Computed values

vdW-DF-cx predicts that a neutral P-on-Ge antisite in CaRh2GeP (I4mm) (25-atom cell, from the pure elements) (remark: doubtful: it includes the strain energy of another functional's geometry) has a defect formation energy of -0.4 eV.
PBEsol gives a neutral oxygen interstitial defect in SrAg9Zn3 (C2/m) (26-atom cell, μi = μi(pure element)) (remark: doubtful: it relaxed to a cell whose proportions differ from the given one's by over 8%) a defect formation energy of -1.7 eV.
PET-MAD-S 1.6 (machine-learned potential) predicts that a neutral tantalum antisite on the iridium site in TaIr (P4/mmm) (32-atom simulation cell, Ta-rich chemical potentials) has a defect formation energy of 1.0 eV.
PBEsol gives a neutral Al vacancy (next to 6 Al, 2 Cu and 2 Pt) in Pt3Cu2Al10 (I4/mmm) (30-atom cell, from the pure elements) a defect formation energy of 2.4 eV.
r2SCAN predicts that a neutral tellurium vacancy defect (site 2 of 3) in HgZn5Te6 (P-4m2) (24-atom cell, μi = μi(pure element)) has a defect formation energy of 3.0 eV.
PBEsol predicts that a neutral B vacancy (site 1 of 2) in NdAl3B4O12 (R32) (40-atom cell, from the pure elements) has a defect formation energy of 11.1 eV.
HSE06 gives a neutral scandium vacancy defect in ScAg2Zn (P4mm) (32-atom cell, μi = μi(pure element)) (remark: doubtful: it includes the strain energy of another functional's geometry) a defect formation energy of 1.7 eV.
HSE06 gives a neutral oxygen vacancy defect (site 5 of 6) in Bi4V2O11 (P-1) (34-atom cell, μi = μi(pure element)) a defect formation energy of 2.8 eV.
MS-B86bl gives a neutral indium antisite on the aluminum site (site 1 of 4) in In2Al4N3P3 (P1) (24-atom cell, μi = μi(pure element)) (remark: doubtful: it includes the strain energy of another functional's geometry) a defect formation energy of 2.4 eV.
r2SCAN predicts that a neutral gold vacancy defect (site 1 of 7) in Au12CuIn3 (Amm2) (32-atom cell, μi = μi(pure element)) has a defect formation energy of 0.4 eV.
r2SCAN predicts that a neutral yttrium vacancy defect in YB (Cmcm) (36-atom simulation cell, B-rich chemical potentials) has a defect formation energy of 1.7 eV.
PBEsol predicts that a neutral palladium vacancy defect (next to 8 Pd and 4 Ti) in TiPd6Bi (P4/mmm) (32-atom cell, μi = μi(pure element)) has a defect formation energy of 2.0 eV.